Computed values

With LDA, we obtain for MgY3O (Pm-3m) a mean atomic volume of 21.0 Å³ per atom.